Calculated properties

We ran r²SCAN+rVV10 on a top Al atom (originally bonded to 5 F) carrying 3 OiPr (the surface has 3 F fewer) on α-AlF3(01-12) at the pentacoordinated surface site (1.92 nm² slab cell) (remark: a state may be metastable) and found that its q_Bader(Al) is 2.61 e, its net Bader charge of all ligands is -2.45 e, its Δz of the Al atom (positive outward) is 2.14 angstrom, its shortest Al–surface bond length is 1.83 angstrom and its no. of Al-surface bonds left is 1. When a top Al atom (originally bonded to 3 O and 3 F) carrying 3 CF3COO (the surface has 3 F fewer) on fluorinated α-Al2O3(0001) with 15.3 F/nm² (1.37 nm² slab cell) is calculated with r²SCAN+rVV10, the q_Bader(Al) is 2.64 e, the net Bader charge of all ligands is -2.62 e, the Δz of the Al atom (positive outward) is 1.65 angstrom, the shortest Al–surface bond length is 1.78 angstrom and the no. of Al-surface bonds left is 3. We ran DFT-r2SCAN on Al_i in cubic MgZn7Se8 (F-43m) (alloy with ordered site occupancies) (remark: the guest may have taken a host atom's site) and found that its Bader charge of the Al atom in charge state +3 is 2.26 e and its Bader charge of the Al atom in charge state +1 is 2.16 e.